First-principles data

1. CdAg6Al (P4/mmm): rev-vdW-DF2 volume 17.3 Å³ per atom